According to TASK, a W-for-Au substitution in Au$_{3}$Cu (space group No. 221) (1 in 24) has a density of states within about 0.4 eV of the Fermi energy of 0.374 states/eV per atom.
At the BLYP level, a Ga-for-Al substitution (site 4 of 4) in Al$_{7}$Ni$_{4}$Pt$_{3}$ (space group No. 123) (14.3% Ga) shows a density of states within about 0.4 eV of the Fermi energy of 0.399 states/eV per atom.
At the r2SCAN+rVV10+SOC level, a Sn-for-As substitution (next to 3 As, 2 Mo and 1 V) in As$_{4}$MoV (space group No. 8) (1 in 24) shows a density of states within about 0.4 eV of the Fermi energy of 0.417 states/eV per atom.
At the DFT (PBEsol) level, As$_{3}$InRh$_{4}$Sr$_{2}$ (space group No. 115) shows a density of states within about 0.4 eV of the Fermi energy of 0.589 states/eV per atom.